Simulation summary

formula  symmetry  case  method  remark  result
Cd1 In2 P4 Si1  I-42m, No. 121  -  HSE06 hybrid DFT  -  frequency of the highest optical mode at Γ in the computed cell 464.7 cm-1
ordered Hf0.5Ti0.5GeO4  I-4, No. 82  -  DFT (PBEsol)  -  frequency of the highest optical mode at Γ in the computed cell 777.7 cm-1; energy relative to the composition-weighted average of HfGeO4 and TiGeO4 in their I41/a forms 14.06 meV per atom
TaNbAsP  Cm  -  BEEF-vdW  -  frequency of the highest optical mode at Γ in the computed cell 384.8 cm-1; energy relative to the composition-weighted average of Nb2AsP and Ta2AsP in their Cm forms 0.619 meV per atom
ordered In0.5Ga0.5As  Cmmm, No. 65  -  DFT-LDA  -  frequency of the highest optical mode at Γ in the computed cell 270.6 cm-1
Fe2 Ga1 Zr2  C2/m, No. 12  -  SevenNet-l3i5 (machine-learned potential)  -  frequency of the highest optical mode at Γ in the computed cell 297.8 cm-1
SnGeSi6  Pm  -  r2SCAN meta-GGA  -  frequency of the highest optical mode at Γ in the computed cell 504.5 cm-1; energy relative to the composition-weighted average of SnSi3 and GeSi3 in their P2/m forms 3.077 meV per atom
Hg5 Te6 Zn1  I222, No. 23  -  PET-OMat-S (machine-learned potential)  -  frequency of the highest optical mode at Γ in the computed cell 162.8 cm-1
ZnHgSe2  Cm  -  DFT-LDA  -  frequency of the highest optical mode at Γ in the computed cell 219.6 cm-1; energy relative to the composition-weighted average of ZnSe and HgSe in their P63mc forms 20.68 meV per atom
Al2 Fe1 Mn3  P4/mmm, No. 123  -  MACE-MPA-0 (machine-learned potential)  -  frequency of the highest optical mode at Γ in the computed cell 302.3 cm-1
MgMn2O3  C2/m  -  rigid-ion Morse (force field)  doubtful  frequency of the highest optical mode at Γ in the computed cell 639.1 cm-1
Al2 S1 Te2  Imm2, No. 44  -  r2SCAN meta-GGA  -  frequency of the highest optical mode at Γ in the computed cell 472.8 cm-1
ordered Cs0.25Rb0.25Li0.5Br0.25Cl0.75  Cm, No. 8  -  HSE06 hybrid DFT  -  frequency of the highest optical mode at Γ in the computed cell 350.8 cm-1; energy relative to the composition-weighted average of CsRbLi2Br4 and CsRbLi2Cl4 in their Amm2 forms 8.988 meV per atom
As1 Mo1 P1  Pmn21, No. 31  -  r2SCAN meta-GGA  -  frequency of the highest optical mode at Γ in the computed cell 450.2 cm-1; energy relative to the composition-weighted average of MoAs2 and MoP2 in their P-6m2 forms 10.86 meV per atom
Zr2Co2Zn  C2/m  -  PET-OMat-S (machine-learned potential)  -  frequency of the highest optical mode at Γ in the computed cell 258.6 cm-1
F3 In1 V1  Pm-3m, No. 221  -3% biaxial (111) strain at constant perpendicular cell length  PET-OMat-S (machine-learned potential)  -  frequency of the highest optical mode at Γ in the computed cell 517.8 cm-1; energy relative to the unstrained structure 14.01 meV per atom; mean in-plane stress σ_∥ (positive = tensile) -5.149 GPa
Ca2Sn4Se5S  Cmmm  -  r2SCAN meta-GGA  -  frequency of the highest optical mode at Γ in the computed cell 199.3 cm-1; energy relative to the composition-weighted average of CaSn2S3 and CaSn2Se3 in their I4/mmm forms 0.103 meV per atom